According to r2SCAN, Ru2ZnP in Cmcm has a V/N of 13.5 Å^3/atom.
According to r2SCAN, SrSn2 in R-3m has a V/N of 34.6 Å^3/atom.
At the r2SCAN+rVV10 level, monoclinic As1 La4 Se2 Te1 in No. 10 shows a V/N of 29.9 Å^3/atom.
At the r2SCAN level, tetragonal Ca1 Ge1 Ra1 in No. 129 shows a V/N of 35.7 Å^3/atom.
At the r2SCAN+rVV10 level, monoclinic Ag2 Sb1 Sn1 Te4 in No. 10 shows a V/N of 27.5 Å^3/atom.
At the r2SCAN level, triclinic S8 V5 in No. 2 shows a V/N of 17.4 Å^3/atom.
According to r2SCAN, Ta4CoC2 in Cmcm has a V/N of 13.2 Å^3/atom.
According to r2SCAN, monoclinic In1 Nb2 Ti2 in No. 12 has a V/N of 18.5 Å^3/atom.